Crystal & Case & Method & Remark & Result \\
\hline
hydroxylated rutile SnO2(110), with 4.7 terminal OH and 4.7 bridging OH per nm² & reaction OH* + H2S → SH* + H2O (surface group's replacement), 1.29 nm² cell & r2SCAN+rVV10 & sensitive to the slab's thickness & TS distance between the H and O atoms that become bonded 1.01 Å; TS distance between the Sn and S atoms that become bonded 3.15 Å; d(S–H) at the TS (bond cleaved) 1.89 Å; d(Sn–O) at the TS (bond cleaved) 2.46 Å; νi(TS), lower bound 142 cm⁻¹ \\
α-cristobalite SiO2(101) with a single-silanol density of 4.9 nm⁻² & reaction O-La(iPrCp)2* + H2O + H2O → O-La(iPrCp)(OH)* + iPrCpH + H2O (co-reactant's ligand exchange; following O-H* + La(iPrCp)3 → O-La(iPrCp)2* + iPrCpH; the grafted La is bonded to two O and two OH of the surface), periodic cell with a 1.63 nm² cross section & r2SCAN+rVV10 & - & saddle-point distance R(H···O) of the bond formed in the reaction 1.51 Å; saddle-point distance R(H···C) of the bond formed in the reaction 1.32 Å; saddle-point distance R(La···O) of the bond formed in the reaction 2.54 Å; transition-state O-H bond length, shorter of the two bonds broken 1.04 Å; transition-state O-H bond length, longer of the two bonds broken 1.38 Å; La-C distance at the transition state (a bond that the reaction breaks, shortest of 5) 3.03 Å \\
hydroxylated α-Al2O3(0001), with 15.3 bridging OH per nm² & reaction O-H* + SiHMe(OEt)2 → O-SiHMe(OEt)* + EtOH (first ligand exchange), periodic cell with a 1.37 nm² cross section & r2SCAN+rVV10 & - & saddle-point distance R(H···O) of the bond formed in the reaction 1.91 Å; saddle-point distance R(Si···O) of the bond formed in the reaction 1.75 Å; TS bond length of the scissile O-H bond 0.98 Å; TS bond length of the scissile Si-O bond 1.79 Å; lower bound on the magnitude of the unstable-mode frequency at the transition state 922 cm⁻¹ \\
TiO2(101) (anatase), bare & reaction N2H4 → NHNH2* + H* (dissociative adsorption), periodic cell with a 1.16 nm² cross section & r2SCAN+rVV10 & - & saddle-point distance R(H···O) of the bond formed in the reaction 1.18 Å; saddle-point distance R(N···Ti) of the bond formed in the reaction 2.11 Å; TS bond length of the scissile H-N bond 1.38 Å; lower bound on the magnitude of the unstable-mode frequency at the transition state 956 cm⁻¹ \\